Computed values

Na4PbCTe (space group R3m) / GGA-PBE / ρ 3.150 g/cm³ / mean nearest-neighbour distance 2.674 Å / a 4.946 Å / lattice constant c 32.75 Å / average distance from the Na site to its first coordination shell 3.029 Å
Ti3NiSi4 (space group Pm, #6), [001] axis strained by +1.5%, remaining dimensions unchanged / r²SCAN / N(E) within ~0.2 eV of EF 0.545 states/eV per atom
ordered AlP0.5Sb0.5 (space group R3m, #160), 2 GPa / GGA-PBEsol / incompressibility 74 GPa
IrPd3Si4 (space group Pm, #6) / GGA-PBE / N(E) within ~0.2 eV of EF 0.241 states/eV per atom